First-principles data

- gaseous HfCl2(NH2), name: amidodichlorohafnium: binary-encounter-Bethe (BEB) theory on G0W0 levels//ωB97X-D3(BJ) (remark: not checked against measurements) electron-impact total ionization cross section (TICS) at 8 eV 0.123 Å², electron-impact total ionization cross section (TICS) at 10 eV 0.455 Å², electron-impact total ionization cross section (TICS) at 12 eV 0.882 Å², electron-impact total ionization cross section (TICS) at 15 eV 3.03 Å², electron-impact total ionization cross section (TICS) at 20 eV 6.52 Å², electron-impact total ionization cross section (TICS) at 30 eV 10.8 Å²
- amorphous SiO2 with 4.1 OH per nm², band of the O-H stretch of OH bonded to Si (2 modes per cell) at the reacting site before the step O-H* + SiMe3(NC4H8) → O-SiMe2(NC4H8)* + CH4, 1.5 nm² cell: rev-vdW-DF2 (remark: such values missed their lab check in r2SCAN+rVV10; one small patch, and a learned potential made the glass) intensity-weighted band centre (harmonic) 3717 cm^-1
- In-Ga-Zn oxide (amorphous, 4:2:3 metal atomic ratio), Zn atom (bonded to 4 O; to 5 O without the defect; 2.33 Å from the defect) at an O vacancy with one H 3.7 Å away (charge -1; as H on metal; the missing O was bonded to 1 In, 1 Ga and 2 Zn; the metals nearest to the vacant site are Zn at 1.6 Å, In at 2.0 Å, In at 2.2 Å, Zn at 2.3 Å and Ga at 3.0 Å): DFT (r2SCAN) (remark: such values missed their lab check; a learned potential made the glass; it may ionize in a larger cell; metals trap two of the electrons, and in HSE06 such forms are almost never as stable as charge +1) C_Q (e²qQ/h) of ⁶⁷Zn 15.8 MHz, quadrupolar asymmetry 0.85
- uncovered (111) face of iridium, band of the antisymmetric Si-F stretch of F bonded to Si (the higher in wavenumber of 2 such; one mode per cell) at the reacting site before the step F* + SiF3* → SiF4 (earlier: SiF4 dissociates at its bond to F), 1.0 nm² cell: rev-vdW-DF2 (remark: such values missed their lab check in r2SCAN+rVV10) vibrational frequency in the harmonic approximation 896 cm^-1
- rutile GeO2 (No. 136), aluminum substitutional on germanium next to a nitrogen substitutional on oxygen, charge +1, spin 1/2, about C1 symmetry, nucleus: N with 1 O at 1.42 Å, 1 Al at 1.89 Å and 1 Ge at 1.94 Å, part of the defect and with the most spin: hybrid DFT (HSE06) (remark: this charge is never the stable one) ¹⁴N Fermi contact hyperfine constant 39.1 MHz, nitrogen-14 anisotropic hyperfine parameter (A∥ − a)/2 42.4 MHz, e²Qq/h (¹⁴N) -6.53 MHz, η_EFG 0.74, Voronoi atomic spin population ρ 0.790 electrons, local s-channel spin population (PAW-sphere projection) 0.024 electrons
- a single Cl adatom on monolayer MoSe2: transition-state theory on PBEsol with r2SCAN+rVV10's prefactor (remark: the same calculation in r2SCAN+rVV10 missed its lab check on barriers; only a scale, as the barrier is under 3 kT) rate constant k_hop(250 °C) per path, easiest direction 6.3e+10 s⁻¹, rate constant k_hop(400 °C) per path, easiest direction 1.1e+11 s⁻¹
- amorphous In2O3, nearest metal to an H on metal at an O vacancy holding two H (charge 0): LAK on r2SCAN geometries (remark: such values missed their lab check, which had only other elements; a learned potential made the glass; some sites aren't minima in HSE06; some sites include a lasting rearrangement of the glass) average absolute ¹¹⁵In quadrupole coupling constant C_Q over 14 sites occupied by In 257 MHz, ¹¹⁵In C_Q magnitude (min. of 14 In sites) 137 MHz, maximum magnitude of the ¹¹⁵In quadrupolar coupling constant C_Q over 14 In sites 458 MHz, site-to-site variation in the absolute ¹¹⁵In quadrupole coupling constant C_Q (1σ, 14 indium sites) 83 MHz, site-averaged ¹¹⁵In quadrupolar coupling magnitude abs(C_Q) over 4 sites bonded to 4 O and 1 H 276 MHz, site-averaged ¹¹⁵In quadrupolar coupling magnitude abs(C_Q) over 6 sites bonded to 5 O and 1 H 265 MHz
- In-Ga-Zn oxide (amorphous, 5:1:6 metal atomic ratio), O atom (bonded to 2 In and 2 Zn; to 2 In and 1 Zn without the defect; 2.75 Å from the defect) at an O vacancy holding one H (charge -1; as H on metal; the missing O was bonded to 2 In and 2 Zn; nearest metals Zn at 2.0 Å, In at 2.0 Å, Zn at 2.2 Å, In at 2.4 Å and Zn at 3.1 Å): DFT (r2SCAN) (remark: such values missed their lab check; a learned potential made the glass; it may ionize in a larger cell; metals trap two of the electrons, and in HSE06 such forms are almost never as stable as charge +1) NQCC C_Q for ¹⁷O 3.41 MHz, quadrupolar asymmetry 0.39
- trisilylamine adsorbed on bare Al(111), coverage 0.91 per nm², intact: r2SCAN+rVV10 (remark: some Bader basins are ill defined) Bader net charge on the adsorbed molecule or its fragments -0.09 e
- single cobalt atom on the (100) face of silver: RPBE (remark: the same calculation in r2SCAN+rVV10 missed its lab check on metal adatoms) ΔE_ads from the free atom (negative = exothermic) -2.159 eV
- NaCl-type GaN with 25% Mg and 25% Ge substitution on the cation sublattice, stress-free, one quasi-random Ga24Mg12Ge12N48 cell: HSE06 on r2SCAN+rVV10 geometries (remark: the same calculation in r2SCAN+rVV10 missed its lab check) total energy relative to the wurtzite structure 616.8 meV per formula unit
- rutile O2Sn, antimony substitutional on tin next to a tin monovacancy, in its lowest form at each charge: hybrid DFT (HSE06) (remark: not checked against measurements) hydrostatic strain-induced shift in formation energy for charge state q = -3 at ΔV/V = -1.5%, with E_F at the valence band maximum 105 meV, hydrostatic strain-induced shift in formation energy for charge state q = -3 at ΔV/V = +1.5%, with E_F at the valence band maximum -131 meV, E_form(ε_biax = -2%) − E_form(ε_biax = 0), (001) plane, q = -3, E_F = E_V 215 meV, E_form(ε_biax = +2%) − E_form(ε_biax = 0), (001) plane, q = -3, E_F = E_V -316 meV, E_form(ε = -1%) − E_form(ε = 0), uniaxial σ ∥ [100], q = -3, E_F = E_V, lowest-energy orientation 32 meV, E_form(ε = +1%) − E_form(ε = 0), uniaxial σ ∥ [100], q = -3, E_F = E_V, lowest-energy orientation -24 meV
- c-Si, platinum substitutional next to a sulfur substitutional, charge +1, spin 1/2, about C1 symmetry, nucleus: S with 3 Si at 2.33 Å and 1 Pt at 2.45 Å, part of the defect, 2.45 Å from the atom with the most spin: r2SCAN on HSE06 geometries ³³S nuclear quadrupole coupling constant 15.5 MHz, Voronoi atomic spin population ρ 0.020 electrons
- hydroxylated α-Al2O3(0001) (5.1 terminal OH/nm², 5.1 bridging OH/nm²), C atom (in C9H24HfN3; bonded to 3 H and C; one of 3 alike) of the adsorbed product of the step O-H* + Hf(NEtMe)4 → O-Hf(NEtMe)3* + HNEtMe, coverage 0.73 per nm²: r2SCAN ΔSCF on r2SCAN+rVV10 geometries (remark: its lab check passed, but had no case like this; the product may have lower forms) E_B(C 1s) (adsorbate-free surface E_vac = 0, calibrated to one experimental line) 289.69 eV
- wurtzite AlN (P63mc), S on N's site next to Zr on Al's site, charge -1, spin 1/2, about C1 symmetry, nucleus: Zr with 4 N at 2.13 to 2.50 Å and 1 S at 2.42 Å, part of the defect and with the most spin: hybrid DFT (HSE06) (remark: hardly checked against measurements for such a metal; the ground state is unsure; the orbital term is left out, and may be large; the isotropic part lacks core polarization) axial hyperfine parameter b of ⁹¹Zr (defined by A∥ = a + 2b) 11.5 MHz
- reaction of adsorbed MoO2I2 with adsorbed H to give adsorbed MoO2I and adsorbed HI on Mo(321) pre-covered with 10.8 H atoms per nm², 1.11 nm² cell: r2SCAN+rVV10//rev-vdW-DF2 (remark: the same calculation in rev-vdW-DF2 missed its lab check on clean surfaces' barriers; the layer rearranges into a higher form than its reference, and a lower one may exist; it may split as it lands; the path's real top is probably higher; only an estimate, as no saddle converged) transition-state energy relative to the separately adsorbed reactants 2.28 eV
- In-Ga-Zn oxide (amorphous, 3:2:1 metal atomic ratio), In atom (bonded to 6 O; 3.63 Å from the defect) at interstitial H (charge -1; as H on metal; nearest metals In at 1.8 Å, Zn at 2.1 Å, Ga at 2.7 Å, Zn at 3.1 Å and Ga at 3.5 Å): HSE06 on r2SCAN geometries (remark: such values missed their lab check, which had only other elements; a learned potential made the glass; usually not the lowest form at this charge; the sign means little, as η is near 1) C_Q(¹¹⁵In) 157 MHz
- amorphous Ga-Zn mixed oxide with a molar Ga-to-Zn ratio of 1:1, Ga atom (neighbours O at 1.80, 1.85 and 1.87 Å; H at 1.57 Å; nearest metal Zn at 3.00 Å; 1.57 Å from the defect) at an O vacancy holding two H (charge 0; as two H on metals; the missing O was bonded to 2 Ga and 1 Zn; nearest metals Ga at 1.7 Å, Ga at 2.0 Å, Zn at 2.4 Å, Zn at 3.0 Å and Zn at 3.3 Å): DFT (r2SCAN) (remark: such values missed their lab check; a learned potential made the glass) ⁷¹Ga quadrupolar coupling constant C_Q -8.8 MHz, quadrupolar asymmetry 0.58
- fluorinated anatase TiO2(101), with 5.2 terminal F and 5.2 bridging F per nm², O atom (bonded to C, and to Ti of the surface) of intact adsorbed acetic acid, coverage 0.86 per nm²: r2SCAN ΔSCF on r2SCAN+rVV10 geometries (remark: not checked against measurements) O 1s XPS chemical shift referenced to the O atom bonded to C in the free AcOH molecule 0.88 eV, O 1s CLS in the initial-state approximation, relative to O bonded to C in isolated AcOH molecules 2.84 eV, final-state term of ΔBE(O 1s) vs. gas-phase AcOH (reference O bonded to C) -1.96 eV
- In-Ga-Zn oxide (amorphous, 1:1:2 metal atomic ratio), Ga atom (bonded to 4 O; 3.06 Å from the defect) at interstitial H (charge +1; as a hydroxyl; nearest metals Ga at 2.5 Å, In at 2.7 Å, Zn at 2.7 Å, Zn at 2.7 Å and Zn at 2.9 Å): DFT (r2SCAN) (remark: not checked against measurements; a learned potential made the glass; without the cell's charged background, about 0.2 eV higher per unit of positive charge; with the core hole its sign may differ) initial-state Ga 1s core-level shift (CLS) from the mean Ga binding energy in the defect-free film 0.02 eV, initial-state Ga 1s core-level binding energy shift relative to the same atom in the defect-free structure 0.04 eV
- SnO2 (P42/mnm) with I on 1.04% of the O sites (5.7×10²⁰ cm⁻³), periodic array of neutral dopants, at the undoped r2SCAN lattice, site symmetry m, no spin-orbit coupling: DFT (r2SCAN) (remark: not checked against measurements; another form is close in energy, and other methods may prefer it) folding-corrected band slope dE/dk at the Fermi surface relative to the undoped band's 0.98, spectral weight of the band crossing E_F after unfolding 96 %, I-derived fraction of the band at the Fermi level E_F 1.2 %, host band weight on the substitution site before doping (at the Fermi surface) 0.5 %
- Si-O bond breaking by H3PO4(aq) in SiO2 modeled as a Si(OSiH3)(OH)2-OSiH3 cluster, 4 further explicit waters, etchant at 1 mol/L, associative path: B3LYP-D4/C-PCM (remark: this method missed its lab check) ΔG at 25 °C from the lower to the upper of the two points defining the ωB97M-V barrier 61.8 kJ mol⁻¹
- F_i defect in amorphous In-Zn oxide, cation ratio In:Zn = 1:1, at a site where it rests at charge -1 as a fluoride ion, with F bonded to Zn at 2.06 Å, In at 2.12 Å, Fermi level at the conduction band minimum, against ½F2: DD-PBE0 (remark: a learned potential made the glass; not checked against measurements; one site in one model; includes a lasting rearrangement of the glass) formation energy in charge state -1 -3.66 eV
- uncovered (0001) face of titanium, O atom (bonded to 3 Ti of the surface; one of 2 alike) of reacted RuO4 (split into ORu (on Ti) and 3 × O (on Ti)), coverage 0.84 per nm²: RPBE ΔSCF on r2SCAN+rVV10 geometries (remark: not checked against measurements; other products may be lower) ΔBE(O 1s) vs. O bonded to Ru in RuO4(g) (adsorbate-free surface work function Φ added) -4.44 eV
- 4H-CSi, arsenic substitutional on silicon next to a sulfur substitutional on carbon, in its lowest form at each charge: DD-r2SCAN (remark: not checked against measurements) lowest principal value of the elastic dipole tensor for q = +1, E_F = E_VBM (positive = expansive) 20.6 eV, middle eigenvalue of the elastic dipole tensor, charge state +1, E_F at the valence band maximum (positive for lattice expansion) 20.6 eV, most positive principal value of the elastic dipole tensor for charge state +1, Fermi level pinned at the VBM (positive for an expansive defect) 22.5 eV
- a single Ni adatom at a B step (with a triangular microfacet) of Co(0001): RPBE distance to the nearest Co atom at the step's foot 2.38 angstrom, Bader atomic charge at the step foot -0.10 e, size of the Hirshfeld local spin moment at the step foot 0.88 μB
- gas-phase ligand exchange Ru(acac)2(CO)2 + AlH3 → RuH(acac)(CO)2 + AlH2(acac), acac: acetylacetonate: r2SCAN-D4//ωB97X-D3(BJ) (ωB97X-V for some structures) (remark: not checked against measurements; one step's saddle wasn't found in DFT) enthalpy change at 298 K from the separated reactants to the singlet activated complex of step 1 of 2 -45.3 kJ mol⁻¹
- gaseous GaF2(OH), name: difluoro(hydroxo)gallium: G0W0@ωB97X-D3(BJ)//ωB97X-D3(BJ) (remark: not checked against measurements) E_B of occupied level 8 (numbered from the HOMO, degenerate levels grouped) 28.4 eV, E_B of occupied level 9 (numbered from the HOMO, degenerate levels grouped) 28.7 eV, E_B of occupied level 10 (numbered from the HOMO, degenerate levels grouped) 32.0 eV, E_B of occupied level 11 (numbered from the HOMO, degenerate levels grouped) 36.3 eV
- Al substituting for Ru at the coincidence interface of RuAl(110) with Si-terminated 3C-SiC(111), substituting on the most open Ru site, one antisite atom per 1.64 nm², matched at 13:20 surface cells, rotated by 16.1°, SiC strained by 0.8% and -1.3%: DFT (r2SCAN) (remark: not checked against measurements; an idealized interface, with no sites tried inside the SiC; the host has moments that may be an artifact) solute binding energy relative to a substitutional site in bulk RuAl, negative if bound 0.76 eV
- In-Ga-Zn oxide (amorphous, 2:3:1 metal atomic ratio), O atom (neighbours In at 2.05 Å (which has 5 O), In at 2.16 Å (5 O), In at 2.17 Å (6 O)), defect-free, quenched sample 8, 1 eV broadening, energy scale calibrated to ZnO's measured peak: r2SCAN with a full core hole (remark: not checked against measurements; a learned potential made the glass) oxygen K-edge photoabsorption cross section at peak 1 of 3 1.02 Mb, cross section at the 2nd of 3 maxima in the O K-edge NEXAFS 0.83 Mb, O K-edge absorption cross section at the 3rd of 3 peaks 0.87 Mb
- RuSi (No. 221), V_Si–I complex, I next to 8 Ru and 6 Si: DFT (r2SCAN) Bader charge on I 0.24 e, volume of the I atom's Bader basin 15.4 Å3
- SiH2CH3 adsorbed on Si-terminated PtSi(011) (b < a < c) precovered with 17.7 Pt nm⁻², 1.58 nm² cell: rev-vdW-DF2 (remark: an adsorbed state may be short-lived) net adsorbate charge (Bader partitioning of the electron density) 0.68 e, adsorbate-induced work function change -0.33 eV, highest harmonic vibrational frequency of the adsorbate 3029 cm^-1